Calculated properties

Formula  Space group  Theory  Computed onset above band gap [eV]  Onset of direct absorption at 10 per μm [eV]  Direct absorption at 589 nm [per μm]  Efficiency of an ideal solar cell 0.5 μm thick by direct absorption [%]
FrBiS2  R-3m  r2SCAN+rVV10 shifted to the HSE06 gap  0.73  2.92  0.00  9.2